fluorinated monoclinic HfO2(-111) surface (18.3 F/nm²), surface Hf atom (bonded to 4 F and O, and to 2 O of the adsorbate; 0.3 Å above the adsorbate-free surface's top heavy atom) beside intact adsorbed Si(OEt)4, areal coverage of 0.76 per square nanometer by PBEsol ΔSCF on r2SCAN+rVV10 geometries (remark: its lab check passed, but had no case like this; the surface is metastable, as it has a lower form; a bond of the surface opens; less sure for a transition metal in a compound) => Hf 4f7/2 BE shift from the substrate signal 0.83 eV
CuPd (Pm-3m, no. 221), (110)-oriented surface, relaxed (1×1) slab, 16.9 Å thick, Cu/Pd termination on both sides, interlayer spacing of 2.11 Å at the cut, topmost Cu atom by r2SCAN => outward displacement from the ideal bulk position -0.02 Å, lateral atomic relaxation from the bulk-truncated position 0.00 Å, net Bader charge 0.20 e, closest Cu-Pd contact 2.563 Å
ZB GaAs, Sn_Ga-V_Ga, charge 0, spin 1, about Cs symmetry, nucleus: Ga with 4 As at 2.44 to 2.47 Å, 4.58 Å from the atom with the most spin, mean of 2 alike by PBEsol on HSE06 geometries (remark: probably depends on the cell's size; the isotropic part lacks core polarization) => Fermi contact term for ⁶⁹Ga -7.54 MHz, b(⁶⁹Ga) (axial hf term, A∥ = a + 2b) 0.94 MHz
Ru(0001) fully covered with fcc-site H, C atom (in a molecule with no bond to the surface; bonded to 3 H and C; one of 2 alike) of intact adsorbed SiMe3(NEt2), areal coverage of 0.99 per square nanometer by r2SCAN ΔSCF on r2SCAN+rVV10 geometries (remark: its lab check passed, but had no case like this; at best metastable, as a reacted form is lower) => C 1s core-level binding energy (CLBE, Fermi-level reference, aligned to one measured peak) 284.14 eV
F occupying the oxygen site in amorphous 1:3:6 In-Ga-Zn oxide, O site with Ga–O = 1.84 Å and Zn–O = 1.99, 2.01, 2.07 Å before defect formation by DD-PBE0 (remark: a learned potential made the glass; not checked against measurements; one site in one model) => Fermi level, counted upwards from the conduction band minimum, at which the ion takes two electrons and parts into a neutral O vacancy and a distant ion (charge +1) 0.05 eV
single-layer AgAlP2S6 with the CuInP2S6 structure, relaxed from a polar start, dipole up by r2SCAN+rVV10 (remark: not checked against measurements; it has no polar well) => valence band maximum relative to the vacuum above (at M) -6.080 eV, CBM energy at the Γ point referenced to the top-surface vacuum level -3.595 eV
aqueous cleavage of the Ti-N bond of Ti(OOH)(OH)2-NHTi(OH)3 (a cluster model of titanium nitride in peroxide) by H2O2 (keeping its O-O bond), microsolvated by 3 extra waters, 1 mol/L etchant, metal binds the entering ligand first by ωB97M-V/SMD//B3LYP-D4 (remark: this method missed its lab check; includes the metal's uptake of water; the metal may hold too few waters; forms with a further bridge, which can be much lower, were left out) => relative free energy of the product complex (PC) at 25 °C, with the sum of the isolated reactants set to zero -113.9 kJ mol⁻¹
Ta_Co defect at a site 4.0 Å under the (0001) surface of ferromagnetically ordered Co by BEEF-vdW on rescaled rev-vdW-DF2 geometries (remark: the same calculation in rev-vdW-DF2 missed its lab check on pure metals) => substitution energy of Ta for Co relative to solid Ta and ferromagnetic bulk Co 0.15 eV
gas-phase abstraction Cu(P(CH3)3)(acac) + OH → Cu(P(CH2)(CH3)2)(acac) + H2O, acac: acetylacetonate by ωB97X-D3(BJ) => partial atomic charge (Hirshfeld) on Cu in product 1 0.46 e, r(O–H) for the bond formed in the second product 0.96 Å, Mayer bond order of the new O-H bond in the second product 1.00, Hirshfeld charge on O in the second product -0.33 e
gaseous Al(NH2), name: amidoaluminium by binary-encounter-Bethe (BEB) theory on Hartree-Fock orbitals with an ωB97M-V threshold (remark: this method missed its lab check) => maximum total electron ionization cross section σ_max 6.27 Å²
C migration toward the interior of CoSi at its Co/Si-terminated (100) facet, 1.3 C/nm², most stable site at depth ≤ 2.15 Å → most stable site at 2.15–4.3 Å depth by rev-vdW-DF2 (remark: not checked against measurements; not the effective barrier, as the route passes a lower minimum that would trap the atom) => transition-state energy relative to the initial state, excluding zero-point energy 1.87 eV
silanol-terminated SiO2(101) in the α-cristobalite structure, α_OH = 4.9 OH/nm² (single silanols only), reaction O-H* + Co(iPr-amd)2 → O-Co(iPr-amd)* + HiPr-amd (first ligand exchange; iPr-amd = N,N'-diisopropylacetamidinato), in-plane supercell area 1.63 nm² by rev-vdW-DF2//r2SCAN+rVV10 (remark: not checked against measurements; its electronic state is in doubt) => adsorption energy before reaction, E(adsorbed) − E(separated) -1.58 eV
rock salt GaN with Mg on 16.7% of the cation sites and Ge on 16.7% of the cation sites, stress-free, one quasi-random Ga32Mg8Ge8N48 cell by r2SCAN+rVV10 (remark: not checked against measurements) => lattice parameter a 4.218 Å
wurtzite AlN (P63mc), Si on Al's site next to Zn on Al's site, charge 0, C1 symmetry by PBEsol at r2SCAN's lattice => ⟨d(Si–N)⟩ over 4 N neighbors of the defect Si 1.775 Å
α-Al2O3 (R-3c), Cl on O's site next to N on O's site, in its lowest form at each charge by HSE06 (remark: not checked against measurements) => minimum principal component of the elastic dipole tensor for q = 0 (positive = expansive) 14.5 eV, middle principal value of the elastic dipole tensor P_ij at q = 0 (positive = expands the crystal) 22.8 eV, elastic dipole tensor, max. principal value (q = 0, > 0 for expansion) 29.6 eV
initially clean buckled-dimer Si(100)-p(2×2) with 13.5 F atoms added per nm², one impact of a neutral 25 eV Ne atom, incident at 0° to the surface normal, trajectory 0.72 Å from F (height 1.0 Å above the top) and 1.81 Å from Si (depth 0.2 Å below the top), 0 K slab by r2SCAN molecular dynamics (remark: one trajectory, not a mean) => max. Ne depth relative to the highest host atom (positive below, negative above) -0.41 Å, r_min(projectile–F) over the trajectory 1.33 Å, r_min(projectile–Si) over the trajectory 1.87 Å, energy of the most energetic Si recoil in the target 11.23 eV, energy of the most energetic F recoil in the target 6.79 eV
bixbyite Sc2O3, Pd interstitial migration, path: the lowest for long-range travel, charge 0 by HSE06 (remark: a rival form or path lies close; not checked against measurements) => activation volume for migration (positive when the barrier increases with pressure) 4.0 Å3, strain derivative of the migration barrier for biaxial strain in the (001) plane (tensile positive), minimum over orientations -78 meV/%, highest slope of migration energy vs. tensile biaxial strain in the (001) plane among hop orientations -16 meV/%, smallest signed change in migration barrier per unit tensile strain over all orientations, uniaxial stress along [110] -132 meV/%, upper limit over orientations of the slope of hopping barrier versus tensile strain, uniaxial loading along [110] 73 meV/%
short-circuited Ir/o-Hf0.5Zr0.5O2/Ir heterostructure (polar Pca2_1 phase, all layers (111)-oriented), 6 cation planes thick, ordered alloy, fcc Ir strained to fit the film, abrupt single-domain model, polarization counted from cubic fluorite, with 1/2 F added for each outermost cation at its top interface, polarized away from the top interface by PBEsol on r2SCAN+rVV10 geometries (remark: not checked against measurements) => shift in the top-electrode electron injection barrier, referenced to the stoichiometric interface 0.20 eV
Al3Ir (P63/mmc, no. 194), freestanding 0.83 nm (10-10) film, 7 atomic layers, Al-terminated on both sides, T = 300 K, transport along [0001] by PBEsol on rescaled r2SCAN geometries (remark: not checked against measurements) => G_ball/W (ΔE_F = -0.2 eV) 2.84 G₀/nm, G_ball/W (ΔE_F = -0.1 eV) 2.27 G₀/nm, G_ball/W (ΔE_F = +0.1 eV) 1.23 G₀/nm, G_ball/W (ΔE_F = +0.2 eV) 2.05 G₀/nm
Ir(acac)3* decomposition to Ir(acac)2* and acac* over Ir(100), acac: acetylacetonate by rev-vdW-DF2 (remark: this method puts whole depositions too far uphill) => ΔE_r (each adsorbed species calculated separately) -2.32 eV
bare wurtzite ZnO(10-10), etch step SF4(g) → F (on 2 Zn) + SF3 (on 1 O) (SF4 breaking its S-F bond), 1.34 nm² cell by HSE06-D3(BJ)//r2SCAN+rVV10 (remark: the saddle covers only a later part of the step) => calculated thin-slab energy gap at the reaction saddle point, taking surface states into account 2.56 eV
TaN (P-6m2, no. 187), Mg_Ta center by RPBE on r2SCAN geometries (remark: not checked against measurements) => defect formation energy of dissolved Mg, chemical potentials fixed by bulk Mg and bulk Ta 2.22 eV
amorphous LaAlO3, reaction Al-O + NH3 → Al-NH2 + H-O of one molecule with one Al-O bond, at the bond with the lowest transition state found by PBE0-D3(BJ) on r2SCAN+rVV10 geometries (remark: barely checked against measurements; a learned potential made the glass; probably about 0.2 eV too low, to judge by coupled cluster on molecules; the search is unsure in glasses with a metal) => activation energy relative to the molecule's lowest-energy state next to the bond 0.83 eV
gaseous RuCp(CO)2, name: dicarbonyl(cyclopentadienyl)ruthenium by binary-encounter-Bethe (BEB) theory on G0W0 levels//ωB97X-D3(BJ) (remark: not checked against measurements) => electron-impact TICS at 50 eV 22.5 Å², electron-impact TICS at 70 eV 24.0 Å², electron-impact TICS at 100 eV 23.7 Å², electron-impact TICS at 200 eV 19.3 Å², electron-impact TICS at 500 eV 11.6 Å², electron-impact TICS at 1000 eV 7.07 Å²
amorphous In-Ga oxide (In:Ga = 1:2), Ga atom (neighbours O at 1.85, 1.86, 1.87 and 2.06 Å; H at 1.89 Å; nearest metal Ga at 2.81 Å; 1.45 Å from the defect) at an O vacancy holding one H (charge 0; as H on metal; the missing O was bonded to 1 In and 3 Ga; nearest metals Ga at 1.4 Å, Ga at 2.2 Å, In at 2.3 Å, Ga at 2.7 Å and Ga at 3.3 Å) by LAK on r2SCAN geometries (remark: a learned potential made the glass; it may ionize in a larger cell; this form is never the stable one in HSE06) => site-projected s spin magnetisation (PAW sphere) 0.011 electrons, p spin population ρ_p inside the atom's PAW sphere 0.016 electrons, atomic d spin population ρ_d within the PAW radius 0.012 electrons
a W vacancy near the interface of amorphous HfO2 on monolayer WSe2, 3.2 Å into the monolayer WSe2 from interface 1, at a site bonded to 6 Se by TASK (remark: one site in one model; the carrier is trapped on other atoms nearby; not converged with the cell's size; a broken-symmetry spin state; the same calculation in HSE06 missed its lab check) => E(-2/-4) − E_v, 1L-WSe2 1.07 eV
gaseous GaH(OiPr), name: hydrido(isopropoxo)gallium by binary-encounter-Bethe (BEB) theory on G0W0 levels//ωB97X-D3(BJ) (remark: not checked against measurements) => electron-impact TICS at 8 eV 0.00680 Å², electron-impact TICS at 10 eV 0.247 Å², electron-impact TICS at 12 eV 0.741 Å², electron-impact TICS at 15 eV 2.11 Å², electron-impact TICS at 20 eV 5.22 Å², electron-impact TICS at 30 eV 9.63 Å²
gas-phase insertion TaH3Cp2 + GeH2 → TaH2(GeH3)Cp2 by ωB97X-D3(BJ) => reaction entropy ΔS_r (298 K, 1 bar) -154.7 J/(mol K), reaction zero-point energy change ΔE_ZPE 15.7 kJ mol⁻¹
monoclinic ZrO2 (P21/c, no. 14), Sr_Zr-V_O, charge -1, spin 1/2, on the O site with 3 Zr at a mean 2.09 Å, about C1 symmetry, nucleus: O with 3 Zr at 2.07 to 2.15 Å, 2.15 Å from the atom with the most spin by DD-PBE0 on HSE06 geometries (remark: the sign means little, as η is near 1) => ¹⁷O NQCC 0.81 MHz
reaction of cyclopentadienylzirconium trichloride (ZrCpCl3*) with AlCl2* to ZrCpCl2* + AlCl3* on Al-terminated D0_23 ZrAl3(110) by harmonic transition-state theory on rev-vdW-DF2 (remark: this method missed its lab check on barriers; no saddle was found on the path) => base-10 logarithm of the per-site forward rate constant in s⁻¹ at 200 °C and unit coverages 11.8, base-10 logarithm of the per-site forward rate constant in s⁻¹ at 300 °C and unit coverages 12.0, base-10 logarithm of the per-site forward rate constant in s⁻¹ at 400 °C and unit coverages 12.2, log10 of the backward rate constant in site⁻¹ s⁻¹ at 300 °C and unit coverages 7.9
H-covered 4H-SiC(11-20), neutral As atom on Si's site, 1.07 nm² cell by r2SCAN+rVV10 (remark: charges from the smooth valence density) => Bader charge of the As atom (in the top atomic layer) 0.96 e, Bader charge of the As atom (in the second atomic layer) 1.31 e, Bader charge of the As atom (in the third atomic layer) 1.27 e, Bader charge of the As atom (in the fourth atomic layer) 1.29 e, Bader charge of the As atom (in the fifth atomic layer) 1.29 e, Bader charge of the As atom (in the top atomic layer, without that site's H) 0.83 e
thermal ALD of ScSi on Sc/Si-terminated ScSi(010) (axes c < a < b) from ScCp3, then SiH2I2, doses: 10 Pa for 2 s then 100 Pa for 10 s, with 5 s purges by a mean-field microkinetic model on r2SCAN+rVV10//rev-vdW-DF2 (worse than guessing on published processes) (remark: this model missed its lab check; the model has no silicide that is richer in Si; the precursor already loosens a ligand as it lands; the model has no sink for the precursor's carbon, so any that stays limits growth; some by-products' volatility is assumed; no growth of ScSi; that may be false, as this functional puts deposition too far uphill) => net areal density of Sc atoms added per cycle at 100 °C 0.00 atoms/nm²